Calculated properties

With r2SCAN+U, we obtain for a v<sub>Sb</sub><sup>×</sup> center in stibivanite-2O (VSb<sub>2</sub>O<sub>5</sub>) (Sb-rich) an energy of formation of 2.75 eV.
With r2SCAN meta-GGA, we obtain for a neutral Pd vacancy in NbPd9Cu2 (P4/mmm) (site 2e at 0 0.5 0.5, Pd-rich) an energy of formation of 1.27 eV.
With r2SCAN meta-GGA, we obtain for a V<sub>La</sub><sup>×</sup> center in LaPtGa (No. 62) (La-rich) an energy of formation of 2.96 eV.
Calculations on a V<sub>O</sub><sup>×</sup> center in beta-Hf<sub>2</sub>O(PO<sub>4</sub>)<sub>2</sub> (site 8f at 0 0.06 0.62, O-rich) with r2SCAN meta-GGA yield an energy of formation of 4.82 eV.
Calculations on a V<sub>O</sub><sup>×</sup> center in Y<sub>2</sub>GeO<sub>5</sub> (No. 15) (site 8f at 0.08 0.5 0.13, O-rich) with r2SCAN meta-GGA yield an energy of formation of 4.14 eV.
With r2SCAN meta-GGA, we obtain for a V<sub>O</sub><sup>×</sup> center in Ca<sub>9</sub>In<sub>3</sub>O<sub>2</sub> (No. 12) (O-rich) an energy of formation of 6.90 eV.
With r2SCAN meta-GGA, we obtain for a neutral Ca vacancy in CaCN2 (R-3m) (Ca-rich) an energy of formation of 8.23 eV.
With r2SCAN meta-GGA, we obtain for a V<sub>O</sub><sup>×</sup> center in SrRuO<sub>4</sub> (No. 88) (O-rich) an energy of formation of 2.45 eV.
With r2SCAN meta-GGA, we obtain for a V<sub>O</sub><sup>×</sup> center in Sr<sub>2</sub>PdO<sub>3</sub> (No. 71) (site 2d at 0.5 0 0.5, O-rich) an energy of formation of 3.11 eV.
Calculations on a neutral Pt vacancy in K3PtH5 (P4/mbm) (Pt-rich) with r2SCAN meta-GGA yield an energy of formation of 3.12 eV.
With r2SCAN meta-GGA, we obtain for a V<sub>Rh</sub><sup>×</sup> center in WRh<sub>3</sub> (No. 194) (Rh-rich) an energy of formation of 2.46 eV.
Calculations on a V<sub>S</sub><sup>×</sup> center in 6H-ZnS (site 2a at 0 0 0.13, S-rich) with r2SCAN meta-GGA yield an energy of formation of 4.03 eV.
With r2SCAN meta-GGA, we obtain for a V<sub>Ni</sub><sup>×</sup> center in YNi<sub>3</sub>Al<sub>9</sub> (No. 155) (Ni-rich) an energy of formation of 2.92 eV.
Calculations on a V<sub>Mg</sub><sup>×</sup> center in MgZnPdF<sub>6</sub> (No. 163) (Mg-rich) with r2SCAN meta-GGA yield an energy of formation of 9.72 eV.
With r2SCAN meta-GGA, we obtain for a V<sub>Bi</sub><sup>×</sup> center in Bi<sub>2</sub>RuO<sub>6</sub> (No. 12) (site 4i at 0.18 0 0.61, Bi-rich) an energy of formation of 4.92 eV.
Calculations on a V<sub>O</sub><sup>×</sup> center in BaSi<sub>2</sub>O<sub>5</sub> (No. 15) (site 8f at 0.07 0.12 0.18, O-rich) with r2SCAN meta-GGA yield an energy of formation of 5.43 eV.
Calculations on a V<sub>Al</sub><sup>×</sup> center in TiAl<sub>3</sub> (No. 139) (site 4e at 0 0 0.44, Al-rich) with r2SCAN meta-GGA yield an energy of formation of 1.98 eV.
With r2SCAN meta-GGA, we obtain for a V<sub>As</sub><sup>×</sup> center in MgAs<sub>2</sub> (No. 98) (As-rich) an energy of formation of 2.18 eV.
With r2SCAN meta-GGA, we obtain for a V<sub>P</sub><sup>×</sup> center in beta-BaP<sub>2</sub>O<sub>6</sub> (site 4a at 0.04 0.32 0.65, P-rich) an energy of formation of 10.03 eV.
With r2SCAN meta-GGA, we obtain for a V<sub>Se</sub><sup>×</sup> center in Ag<sub>2</sub>InBSe<sub>4</sub> (No. 82) (Se-rich) an energy of formation of 1.70 eV.
Calculations on a V<sub>O</sub><sup>×</sup> center in BiB<sub>3</sub>O<sub>6</sub> (No. 29) (site 4a at 0.21 0.31 0.54, O-rich) with r2SCAN meta-GGA yield an energy of formation of 5.18 eV.
Calculations on a V<sub>Si</sub><sup>×</sup> center in Ca<sub>2</sub>AuZn<sub>4</sub>Si<sub>3</sub> (No. 115) (site 1b at 0.5 0.5 0, Si-rich) with r2SCAN meta-GGA (remark: ends as Zn on Si's site beside a vacancy of Zn) yield an energy of formation of 0.75 eV.
With r2SCAN meta-GGA, we obtain for a v<sub>V</sub><sup>×</sup> center in Ta<sub>5</sub>VC<sub>6</sub> (No. 12) (V-rich) an energy of formation of 3.39 eV.
With r2SCAN meta-GGA, we obtain for a V<sub>O</sub><sup>×</sup> center in triclinic La<sub>2</sub>W<sub>2</sub>O<sub>9</sub> (site 2i at 0.36 0.2 0.05, O-rich) an energy of formation of 4.95 eV.
With r2SCAN meta-GGA, we obtain for a V<sub>Fe</sub><sup>×</sup> center in MoFe<sub>4</sub>Al<sub>3</sub> (No. 123) (Fe-rich) an energy of formation of 0.90 eV.
With r2SCAN meta-GGA, we obtain for a V<sub>Ge</sub><sup>×</sup> center in Sc<sub>4</sub>Rh<sub>7</sub>Ge<sub>6</sub> (No. 229) (Ge-rich) an energy of formation of 3.00 eV.
With r2SCAN+U, we obtain for a V<sub>Ca</sub><sup>×</sup> center in CaTi<sub>4</sub>O<sub>8</sub> (No. 2) (Ca-rich) an energy of formation of 4.56 eV.
With r2SCAN meta-GGA, we obtain for a V<sub>Ge</sub><sup>×</sup> center in Ti<sub>2</sub>GeSi (No. 11) (Ge-rich) an energy of formation of 2.25 eV.
Calculations on a V<sub>Ca</sub><sup>×</sup> center in SrCaSi (No. 62) (Ca-rich) with r2SCAN meta-GGA yield an energy of formation of 2.67 eV.
Calculations on a neutral Si vacancy in YRu2Si2 (I4/mmm) (Si-rich) with r2SCAN meta-GGA yield an energy of formation of 4.91 eV.
Calculations on a V<sub>Sr</sub><sup>×</sup> center in calcium ferrite-type SrIn<sub>2</sub>O<sub>4</sub> (Sr-rich) with r2SCAN meta-GGA yield an energy of formation of 8.51 eV.
With r2SCAN meta-GGA, we obtain for a V<sub>Lu</sub><sup>×</sup> center in Lu<sub>3</sub>Ga<sub>5</sub>O<sub>12</sub> (No. 230) (Lu-rich) an energy of formation of 14.89 eV.